Simulation summary

Calculations on Si3Tc5(100) (I4/mcm) with DFT (r2SCAN) yield a surface energy of 2.32 J/m2.